Simulation summary

r2SCAN meta-GGA predicts that orthorhombic Nb12MoIn3 in Pmmm has an atomic volume of 18.4 A^3/atom.
r2SCAN meta-GGA predicts that ScZr4 in I4/m has a lightness (L*) of 78, a CIELAB a* of 2, a CIELAB b* of 2 and a C*_ab of 3.
r2SCAN meta-GGA predicts that Y9In3C2 in P-3m1 has a first-neighbor distance r(Y–C) of 2.37 Å and a first-neighbor distance r(Y–In) of 3.47 Å.
HSE06 hybrid DFT predicts that Cu2As2O7 in C2/m has a calculated band gap E_g of 4.16 eV.
r2SCAN meta-GGA predicts that Cs3Cu2O4 in Cmcm has a hole effective mass along the c axis of 7.5 m_0.
r2SCAN meta-GGA predicts that Cr8Ru in I4/mmm has an E_form of 0.05 eV atom⁻¹.
r2SCAN+U predicts that olivine FePO4 in Pnma has a ratio of bulk to shear moduli (K/G) of 1.15, a P-wave velocity V_P of 6.00 km s⁻¹, a shear sound velocity of 3.81 km s⁻¹, an average acoustic velocity of 4.19 km s⁻¹, a T_Debye of 553 K and a minimum phonon thermal conductivity of 1.5 W/m·K.
r2SCAN+U predicts that monoclinic Bi7Fe3Ti3O21 in Cm has an average atomic basin volume of bismuth from Bader analysis of 18.9 Å^3, an average atomic basin volume of iron from Bader analysis of 7.4 Å^3, an average atomic basin volume of titanium from Bader analysis of 7.1 Å^3 and an average atomic basin volume of oxygen from Bader analysis of 12.9 Å^3.